Computed values

We ran DFT (PBEsol) on the (001) surface of TiGeO4 in P21/c (9.8 Å film) and found that its mean nearest-neighbour (NN) spacing is 1.840 Å, its distance between the top and bottom atomic planes of the slab is 8.869 Å and its closest atom–atom distance is 1.791 Å.
When a (010) slab of ScNbSi2 in Pmc21, orthorhombic (10.4 Å thick film) is calculated with DFT (PBE), the mean nearest-neighbour (NN) spacing is 2.533 Å, the distance between the top and bottom atomic planes of the slab is 9.412 Å and the closest atom–atom distance is 2.391 Å.
When a (11-20) slab of RuIr in P-6m2, hexagonal (6.8 Å thick film) is calculated with DFT (PBEsol), the mean nearest-neighbour (NN) spacing is 2.578 Å, the distance between the top and bottom atomic planes of the slab is 5.156 Å and the closest atom–atom distance is 2.574 Å.
When the (001) surface of anatase HfO2 in I41/amd (13.2 Å film) is calculated with DFT (PBE), the mean nearest-neighbour (NN) spacing is 2.079 Å, the distance between the top and bottom atomic planes of the slab is 11.62 Å and the closest atom–atom distance is 2.072 Å.
When a (11-20) slab of sodium metaniobate in R3c, rhombohedral (5.4 Å thick film) is calculated with DFT-LDA, the mean nearest-neighbour (NN) spacing is 1.952 Å, the distance between the top and bottom atomic planes of the slab is 4.120 Å and the closest atom–atom distance is 1.776 Å.
When the (100) surface of orthorhombic LaScO3 in Pnma (5.8 Å film) is calculated with DFT (PBEsol), the mean nearest-neighbour (NN) spacing is 2.069 Å, the distance between the top and bottom atomic planes of the slab is 4.677 Å and the closest atom–atom distance is 1.975 Å.
When a (010) slab of ordered In0.25Ga0.75P in Cm, monoclinic (3.9 Å thick film) is calculated with DFT (PBEsol), the mean nearest-neighbour (NN) spacing is 2.314 Å, the distance between the top and bottom atomic planes of the slab is 2.523 Å and the closest atom–atom distance is 2.286 Å.
When a (010) slab of ordered Hf0.5Ti0.5Si2 in Amm2, orthorhombic (5.4 Å thick film) is calculated with DFT (PBE), the mean nearest-neighbour (NN) spacing is 2.517 Å, the distance between the top and bottom atomic planes of the slab is 3.910 Å and the closest atom–atom distance is 2.374 Å.